Computed values

compound  space group  system  method  remark  result
GaAs  -  substitutional W on the Ga site, 0 charge state, electron spin 1/2, approximately tetragonal (D2d) center  HSE  the ground state is unsure  net spin on all the As atoms 0.04 electrons; net spin on all the Ga atoms 0.13 electrons; net spin on all the W atoms 0.83 electrons
cubic diamond (C)  -  substitutional As neighboring substitutional Be, charge state 0, total spin 1/2, approximate point group C3v  PBEsol on HSE06 geometries  -  net spin on all the As atoms 0.20 electrons; net spin on all the Be atoms 0.12 electrons; net spin on all the C atoms 0.67 electrons
GaN  -  substitutional As on the N site neighboring substitutional Fe on the Ga site, q = +1, S = 2, approx. C3v  HSE  may be spin-contaminated  net spin on all the As atoms -0.22 electrons; net spin on all the Fe atoms 3.68 electrons; net spin on all the Ga atoms 0.09 electrons; net spin on all the N atoms 0.45 electrons
4H-SiC  P63mc  substitutional As on the Si site neighboring substitutional Cl on the C site, 4H, Q = -1, total spin S = 1/2, h-site C and h-site Si, approximate C1 site symmetry  HSE  -  net spin on all the As atoms 0.00 electrons; net spin on all the C atoms 0.30 electrons; net spin on all the Cl atoms 0.02 electrons; net spin on all the Si atoms 0.68 electrons
tetragonal GeO2  -  substitutional As on the Ge site neighboring substitutional F on the O site, Q = +1, S = 1/2, point group ~Cs  r²SCAN on HSE06 geometries  this charge is never the stable one  net spin on all the As atoms 0.33 electrons; net spin on all the F atoms 0.06 electrons; net spin on all the Ge atoms 0.05 electrons; net spin on all the O atoms 0.55 electrons